Q: What does transition-state theory on rev-vdW-DF2//r²SCAN+rVV10 give for the reaction Ru(tmm)(CO)3 → Ru(tmm)(CO)2* + CO (Ru(tmm)(CO)3 = tricarbonyl(trimethylenemethane)ruthenium) at a full inhibitor layer of acetylacetone (enol) (bound by Hacac + OH* → C5H7O2* + H2O; 2.8 per nm²), less one molecule per cell, on wurtzite-type CoO(0001) surface with a bridging OH coverage of 5.7 nm⁻² (model of the native oxide of Co) (1.40 nm² cell, gas at 10 Pa) (remark: not checked against measurements; from a constrained structure, not a true saddle; this method nearly closes the oxide's gap; with estimated vibrations)?
A: The log10 of the net rate per site in s⁻¹ at 150 °C, ignoring competing reactions is -15.9, the log10 of the net rate per site in s⁻¹ at 250 °C, ignoring competing reactions is -13.0 and the log10 of the net rate per site in s⁻¹ at 350 °C, ignoring competing reactions is -11.0.

Q: What does transition-state theory on optB88-vdW//r²SCAN+rVV10 give for the reaction Ru(chd)(CO)3 → Ru(chd)(CO)2* + CO (Ru(chd)(CO)3 = tricarbonyl(1,3-cyclohexadiene)ruthenium) on hydroxylated m-ZrO2(-111) slab carrying 4.5 bridging OH per nm² (1.33 nm² cell, gas at 10 Pa) (remark: r2SCAN+rVV10 missed its lab check on sticking probabilities)?
A: The log10 of the net rate per site in s⁻¹ at 150 °C, ignoring competing reactions is -6.8, the log10 of the net rate per site in s⁻¹ at 250 °C, ignoring competing reactions is -5.8, the log10 of the net rate per site in s⁻¹ at 350 °C, ignoring competing reactions is -5.1 and the log10 of the net rate per site in s⁻¹ at 450 °C, ignoring competing reactions is -4.6.

Task: estimate the transition-state theory on rev-vdW-DF2//r²SCAN+rVV10 result for the reaction O-[C6H11]* + Ru(EtCp)2 → O-Ru(EtCp)* + [C6H11]EtCp (Ru(EtCp)2 = bis(ethylcyclopentadienyl)ruthenium) at a full inhibitor layer of 3-hexyne (bound by hexyne + H* → C6H11*; 2.7 per nm²), less one molecule per cell, on amorphous TiO2 with 4.1 OH/nm² (1.46 nm² cell, gas at 10 Pa) (remark: not checked against measurements; an unconfirmed saddle; one patch of a glass that a learned potential made; with estimated vibrations).
Answer: log10 of the net rate per site in s⁻¹ at 150 °C, ignoring competing reactions -18.8, log10 of the net rate per site in s⁻¹ at 250 °C, ignoring competing reactions -14.9 and log10 of the net rate per site in s⁻¹ at 350 °C, ignoring competing reactions -12.5

Q: What does transition-state theory on r²SCAN+rVV10 give for the reaction MoO2Cl2 → MoO2Cl* + Cl* on amorphous HfO2 with 6.7 OH/nm² (1.19 nm² cell, gas at 10 Pa) (remark: this method missed its lab check on sticking probabilities; a higher saddle may lie on the way; one patch of a glass that a learned potential made; other bonds change too; the product can fall back, so it assumes a further step that takes 1 s; the saddle may be that of another motion)?
A: The log10 of the net rate per site in s⁻¹ at 150 °C, ignoring competing reactions is 0.2, the log10 of the net rate per site in s⁻¹ at 250 °C, ignoring competing reactions is 0.2, the log10 of the net rate per site in s⁻¹ at 350 °C, ignoring competing reactions is 0.2 and the log10 of the net rate per site in s⁻¹ at 450 °C, ignoring competing reactions is -1.2.

Q: What does transition-state theory on rev-vdW-DF2//r²SCAN+rVV10 give for the reaction SiMe3(NMe2) → C5H14NSi* + H* (by C-H scission, on the surface's metal atoms; SiMe3(NMe2) = (dimethylamino)trimethylsilane) on Ru(0001), with a quarter layer of O in hcp hollows (2×2) (1.01 nm² cell, gas at 10 Pa) (remark: this method missed its lab check on sticking probabilities; assumes that the H is carried off)?
A: The log10 of the net rate per site in s⁻¹ at 150 °C, ignoring competing reactions is 4.4, the log10 of the net rate per site in s⁻¹ at 250 °C, ignoring competing reactions is 4.3, the log10 of the net rate per site in s⁻¹ at 350 °C, ignoring competing reactions is 3.9 and the log10 of the net rate per site in s⁻¹ at 450 °C, ignoring competing reactions is 3.4.

Task: estimate the transition-state theory on rev-vdW-DF2//r²SCAN+rVV10 result for the reaction [C11H19O2]* + Ru(EtCp)2 → EtCp* + [C11H19O2]Ru(EtCp)* (Ru(EtCp)2 = bis(ethylcyclopentadienyl)ruthenium) at a full inhibitor layer of 2,2,6,6-tetramethyl-3,5-heptanedione (enol) (bound by Hthd + OH* → C11H19O2* + H2O; 1.4 per nm²), less one molecule per cell, on amorphous SiO2 with 4.1 OH/nm² (1.45 nm² cell, gas at 10 Pa) (remark: not checked against measurements; from a constrained structure, not a true saddle; one patch of a glass that a learned potential made; the final products' energy is unknown; the slab has a lower form; with estimated vibrations).
Answer: log10 of the net rate per site in s⁻¹ at 150 °C, ignoring competing reactions -66.5, log10 of the net rate per site in s⁻¹ at 250 °C, ignoring competing reactions -54.0 and log10 of the net rate per site in s⁻¹ at 350 °C, ignoring competing reactions -45.5

Q: What does transition-state theory on ωB97M-V//r²SCAN+rVV10 give for the reaction HCOOH → CHO2* + H* on amorphous Al2O3 with 7.2 OH/nm² (1.11 nm² cell, gas at 10 Pa) (remark: r2SCAN+rVV10 missed its lab check on sticking probabilities; includes a surface proton's move; no saddle was found; one patch of a glass that a learned potential made; the product can fall back, so it assumes a further step that takes 1 s; the slab has a lower form)?
A: The log10 of the net rate per site in s⁻¹ at 150 °C, ignoring competing reactions is 1.5, the log10 of the net rate per site in s⁻¹ at 250 °C, ignoring competing reactions is -1.4, the log10 of the net rate per site in s⁻¹ at 350 °C, ignoring competing reactions is -3.3 and the log10 of the net rate per site in s⁻¹ at 450 °C, ignoring competing reactions is -4.7.

Task: estimate the transition-state theory on optB88-vdW//r²SCAN+rVV10 result for the reaction Mo(PhEt)2 → Mo(PhEt)* + PhEt* (Mo(PhEt)2 = bis(ethylbenzene)molybdenum) at a full inhibitor layer of butanethiol (bound by BuSH → C4H9S* + ½ H2; 5.6 per nm²), less one molecule per cell, on clean (100)-oriented TiN surface (1.78 nm² cell, gas at 10 Pa) (remark: not checked against measurements; a structure isn't fully relaxed; from a constrained structure, not a true saddle; its electronic state is in doubt; the final products' energy is unknown; the inhibitors move aside, over an unknown barrier; the reference layer relaxed to a lower form; with estimated vibrations).
Answer: log10 of the net rate per site in s⁻¹ at 150 °C, ignoring competing reactions -89.2, log10 of the net rate per site in s⁻¹ at 250 °C, ignoring competing reactions -72.5 and log10 of the net rate per site in s⁻¹ at 350 °C, ignoring competing reactions -61.1

Task: estimate the transition-state theory on r²SCAN+rVV10 result for the reaction N-H* + MoO2Cl2 → N-MoO2Cl* + HCl at a full inhibitor layer of benzotriazole (bound by benzotriazole + NH2* → C6H4N3* + NH3; 3.4 per nm²), less one molecule per cell, on amorphous Si3N4 surface with 4.3 NH2 nm⁻² and 4.3 NH nm⁻² (1.16 nm² cell, gas at 10 Pa) (remark: not checked against measurements; its edge-sharing tetrahedra may be unusually reactive; one patch of a glass that a learned potential made; the slab has a lower form; with estimated vibrations).
Answer: log10 of the net rate per site in s⁻¹ at 250 °C, ignoring competing reactions -5.2, log10 of the net rate per site in s⁻¹ at 400 °C, ignoring competing reactions -4.1 and log10 of the net rate per site in s⁻¹ at 550 °C, ignoring competing reactions -3.3

Q: What does transition-state theory on optB88-vdW//r²SCAN+rVV10 give for the reaction N-H* + Mo(NtBu)2(NMe2)2 → N-Mo(NtBu)(NHtBu)(NMe2)2* (Mo(NtBu)2(NMe2)2 = bis(tert-butylimido)bis(dimethylamido)molybdenum) on AlN(0001) with 0.75 ML NH2 + 0.25 ML NH3 on the surface Al atoms (1.00 nm² cell, gas at 10 Pa) (remark: r2SCAN+rVV10 missed its lab check on sticking probabilities; a lower path may exist; crowded by its periodic images; the polar slab has an unscreened field; the product can fall back, so it assumes a further step that takes 1 s; the saddle may be that of another motion; with estimated vibrations)?
A: The log10 of the net rate per site in s⁻¹ at 150 °C, ignoring competing reactions is -23.4, the log10 of the net rate per site in s⁻¹ at 250 °C, ignoring competing reactions is -22.6, the log10 of the net rate per site in s⁻¹ at 350 °C, ignoring competing reactions is -22.0 and the log10 of the net rate per site in s⁻¹ at 450 °C, ignoring competing reactions is -21.6.

Q: What does transition-state theory on optB88-vdW//r²SCAN+rVV10 give for the reaction [C6H5N]H* + Hf(NMe2)4 → [C6H5N]Hf(NMe2)3* + HNMe2 (Hf(NMe2)4 = tetrakis(dimethylamido)hafnium) at a full inhibitor layer of aniline (bound by aniline + OH* → C6H6N* + H2O; 4.3 per nm²) on amorphous InGaZnO4 with 6.9 OH/nm² (1.16 nm² cell, gas at 10 Pa) (remark: not checked against measurements; a higher saddle may lie on the way; from a constrained structure, not a true saddle; one patch of a glass that a learned potential made; the slab has a lower form; with estimated vibrations)?
A: The log10 of the net rate per site in s⁻¹ at 150 °C, ignoring competing reactions is -30.4, the log10 of the net rate per site in s⁻¹ at 250 °C, ignoring competing reactions is -25.7 and the log10 of the net rate per site in s⁻¹ at 350 °C, ignoring competing reactions is -22.5.

Q: What does transition-state theory on r²SCAN+rVV10 give for the reaction [C5HF6O2]* + Mo(CO)6 → [C5HF6O2]Mo(CO)5* + CO at a full inhibitor layer of hexafluoroacetylacetone (enol) (bound by Hhfac → C5HO2F6* + ½ H2; 2.6 per nm²) on pristine Mo(110) (1.54 nm² cell, gas at 10 Pa) (remark: not checked against measurements; a higher saddle may lie on the way; an unconfirmed saddle; with estimated vibrations)?
A: The log10 of the net rate per site in s⁻¹ at 150 °C, ignoring competing reactions is -38.0, the log10 of the net rate per site in s⁻¹ at 250 °C, ignoring competing reactions is -31.2 and the log10 of the net rate per site in s⁻¹ at 350 °C, ignoring competing reactions is -26.5.